Calculated properties

CH3OH* decomposition to CH3O* + H* over Ir(111) in the presence of coadsorbed ethylcyclopentadienyl (EtCp) at 1.9 nm⁻² (1.61 nm² cell) was studied in RPBE//rev-vdW-DF2 (remark: the reactant is unbound in this method, so this means little), where its Ea from the adsorbed reactant equals 1.00 eV.